TaTiAl6 (P-6m2); PET-MAD-S 1.6 (machine-learned potential); shear modulus (Hill average): 43.00 GPa; Young's modulus (Hill average): 113.8 GPa; elastic constant C11: 187.4 GPa; elastic constant C12: 131.3 GPa; elastic constant C13: 42.85 GPa; elastic constant C33: 177.0 GPa
MgCd2S3 (P3m1, trigonal); SevenNet-l3i5 (machine-learned potential); shear modulus (Hill average): 15.83 GPa; Young's modulus (Hill average): 43.13 GPa; elastic constant C11: 78.15 GPa; elastic constant C12: 41.91 GPa; elastic constant C13: 36.62 GPa; elastic constant C33: 82.39 GPa
Sr2HfPbO6 (Fm-3m, cubic); GGA-PBEsol; shear modulus (Hill average): 74.71 GPa; Young's modulus (Hill average): 192.3 GPa; elastic constant C11: 290.5 GPa; elastic constant C12: 80.16 GPa; elastic constant C44: 59.25 GPa
HfTiVN3 (P-3m1, trigonal); PET-OMAD-S (machine-learned potential); shear modulus (Hill average): 143.4 GPa; Young's modulus (Hill average): 366.1 GPa; elastic constant C11: 456.5 GPa; elastic constant C12: 166.0 GPa; elastic constant C13: 199.4 GPa; elastic constant C33: 410.8 GPa
Zr3Si3N8 (P-6, hexagonal); PET-OMat-S (machine-learned potential); shear modulus (Hill average): 36.86 GPa; Young's modulus (Hill average): 101.1 GPa; elastic constant C11: 173.2 GPa; elastic constant C12: 127.2 GPa; elastic constant C13: 73.49 GPa; elastic constant C33: 284.0 GPa
IrPtNiAl3 (P4mm); PET-OMat-S (machine-learned potential); shear modulus (Hill average): 68.39 GPa; Young's modulus (Hill average): 182.8 GPa; elastic constant C11: 259.9 GPa; elastic constant C12: 142.2 GPa; elastic constant C13: 165.5 GPa; elastic constant C33: 214.7 GPa
BaAl2HfO6 (R3, rhombohedral); PET-OMat-S (machine-learned potential); shear modulus (Hill average): 84.22 GPa; Young's modulus (Hill average): 210.7 GPa; elastic constant C11: 321.8 GPa; elastic constant C12: 101.7 GPa; elastic constant C13: 46.79 GPa; elastic constant C33: 255.3 GPa
CoIr2Si6 (I4/mmm, tetragonal); PET-OMat-S (machine-learned potential); shear modulus (Hill average): 36.94 GPa; Young's modulus (Hill average): 103.0 GPa; elastic constant C11: 220.6 GPa; elastic constant C12: 99.13 GPa; elastic constant C13: 159.8 GPa; elastic constant C33: 215.3 GPa
LiAg2Al (Fm-3m, cubic), on the lattice of LiAg2In; PET-MAD-S 1.6 (machine-learned potential); shear modulus (Hill average): 24.48 GPa; Young's modulus (Hill average): 59.23 GPa; elastic constant C11: 49.04 GPa; elastic constant C12: 26.49 GPa; elastic constant C44: 40.86 GPa; Poisson's ratio (Hill average): 0.210
Sr2PbTiO6 (P4/mmm, tetragonal); MACE-MPA-0 (machine-learned potential); shear modulus (Hill average): 73.83 GPa; Young's modulus (Hill average): 186.5 GPa; elastic constant C11: 250.9 GPa; elastic constant C12: 70.74 GPa; elastic constant C13: 70.17 GPa; elastic constant C33: 254.8 GPa
ordered Sn0.625Ge0.125Si0.25 (Cm, monoclinic); GFN1-xTB (tight binding); shear modulus (Hill average): 19.13 GPa; Young's modulus (Hill average): 51.80 GPa; Poisson's ratio (Hill average): 0.354; Vickers hardness (empirical estimate): 2.889 GPa; longitudinal speed of sound in a polycrystal: 4.051 km/s; transverse speed of sound in a polycrystal: 1.928 km/s
Mo4SSe4Te3 (P3m1, trigonal); PET-OMat-S+D3(BJ) (machine-learned potential); shear modulus (Hill average): 32.89 GPa; Young's modulus (Hill average): 82.43 GPa; elastic constant C11: 160.2 GPa; elastic constant C12: 49.15 GPa; elastic constant C13: 16.88 GPa; elastic constant C33: 69.14 GPa